Calculated properties

Calculations on AgAu2Sn3 (Pnma) with r²SCAN yield a number of electrons in occupied 4d states per Ag atom of 9.8, an occupied Ag 4d band center relative to the Fermi level of -5.26 eV, a number of electrons in occupied 5d states per Au atom of 9.6, an occupied Au 5d band center relative to the Fermi level of -5.04 eV, a number of electrons in occupied 5s states per Sn atom of 1.7 and an occupied Sn 5s band center relative to the Fermi level of -6.98 eV.